Calculations on Ga4SbP3 [P-43m] with DFT-LDA yield an excess enthalpy over a mechanical mixture of F-43m GaSb and F-43m GaP of 58.65 meV atom⁻¹.

Calculations on ordered GaSb0.5P0.5 [P-4m2, no. 115] with SCAN (remark: doubtful: it includes the strain energy of another functional's geometry) yield an excess enthalpy over a mechanical mixture of F-43m GaSb and F-43m GaP of 80.63 meV atom⁻¹.